Formula & Symmetry & Functional & Calculated band gap [eV] \\
\hline
orthorhombic ordered In$_{0.4}$Ga$_{0.4}$Al$_{0.2}$Sb & #20 & SCAN0 & 1.18 \\